## Be₂B₂O₅ in C2
r2SCAN meta-GGA results
calculated minimum direct band gap: 8.22 eV

## 2H-BaCoO₃
r2SCAN+U results
calculated energy band gap: 1.4 eV

## TiNBr in P4/nmm, wavelength: 850, thickness: 1500, diameter: 30, bias: 3, gap: HSE06, bands: hse06, shift: -0.2
HSE06, with r2SCAN's spin-orbit correction and a shift set by hand results
remark: with an input set by hand
calculated bandgap of the photodiode absorber: 1.27 eV

## SrSbO₃ in R3̄
HSEsol results
calculated energy band gap: 2.2 eV

## Pd₂BeB in Amm2
r2SCAN with the coupling to phonons results
r2SCAN Sommerfeld coefficient: 3.70 mJ/(mol K²)

## Cs₂RbVTe₃Se in Pmn2₁, temperature: 300
r2SCAN+rVV10 results
κ_L along the highest-κ direction at 300 K (r2SCAN, BTE): 0.21 W m⁻¹ K⁻¹
directionally averaged lattice thermal conductivity κ_l at 300 K for a monoisotopic composition (Peierls–Boltzmann equation, r2SCAN): 0.20 W m⁻¹ K⁻¹
four-phonon (4ph) share of scattering among the phonons responsible for heat transport at 300 K from the Peierls–Boltzmann equation in r2SCAN: 20.0 %
κ-weighted median phonon MFP (r2SCAN, BTE, 300 K): 8.0 nm
phononic thermal conductivity κ_ph parallel to the crystallographic a axis at 300 K from the BTE at the r2SCAN level: 0.20 W m⁻¹ K⁻¹
lattice thermal cond. κ_latt ∥ b (T = 300 K, r2SCAN, Boltzmann eq.): 0.20 W m⁻¹ K⁻¹

## AgIr2Te4 in P-3m1
r2SCAN+rVV10 results
incompressibility: 73 GPa

## ZrPtPb in F4̄3m
HSE06 hybrid DFT results
calculated minimum direct band gap: 2.04 eV